Calculated properties

When aluminum tin oxide (Al$_{2}$SnO$_{5}$) [P2$_{1}$/c] is calculated with r2SCAN+rVV10, the formation energy is -2.81 eV per atom.

When Be$_{4}$AlC$_{2}$N [P6$_{3}$mc] is calculated with r2SCAN+rVV10, the formation energy is -0.57 eV per atom.

We ran r²SCAN on Cm$_{6}$NiSbAs [P-6] and found that its formation energy is -0.70 eV per atom.

When lithium ruthenium oxide (Li$_{3}$RuO$_{4}$) [P2/c] is calculated with r²SCAN, the formation energy is -1.81 eV per atom.

We ran r2SCAN+rVV10 on HfNiAs2 [P63/mmc] and found that its formation energy is -0.68 eV per atom.

When NiAlO2 [C2/m] is calculated with HSE06, the formation energy is -2.25 eV per atom.

When zinc tantalum nitride (ZnTaN$_{2}$) [P6$_{3}$mc] is calculated with r²SCAN, the formation energy is -0.70 eV per atom.

When bismuth scandium selenide (BiSc$_{2}$Se$_{5}$) [C2/m] is calculated with r2SCAN+rVV10, the formation energy is -1.31 eV per atom.

We ran r²SCAN on intermetallic ScRuSn$_{2}$ [Cmce] and found that its formation energy is -0.50 eV per atom.

In the lab, In2S3 (I41/amd) shows a formation enthalpy of -82.8 kcal/mol (Knudsen mass spectrometry). We ran r2SCAN+rVV10 on In2S3 [Immm] and found that its formation energy is -0.69 eV per atom.

When MnAs (P63/mmc) is measured, the formation enthalpy is -13.7 kcal/mol, or -0.297 eV/atom (298 K). When α-MnAs [P63/mmc] is calculated with r²SCAN, the formation energy is -0.45 eV per atom.

We ran r2SCAN+rVV10 on copper cobalt indium selenide (CuCoIn$_{2}$Se$_{5}$) [P2$_{1}$/c] and found that its formation energy is -0.41 eV per atom.